First-principles data

* VCaSiO5 (Cc, no. 9): r²SCAN ΔH_f -3.1 eV/atom
* BiKTe2 (R-3m, no. 166): a calculation of effective masses (r2SCAN on HSE06's structure, without spin-orbit coupling) abs(E_v↑ − E_v↓) 0.00 eV
* CaGe2O5 (P-1, no. 2), gap: G0W0, wavelength: 589, thickness: 500: r²SCAN calculated Kane energy at the minimum direct band gap 0.00 eV
* Li2MoF5 (C2/m): r2SCAN+U magnetization M 0.0 Bohr magnetons per atom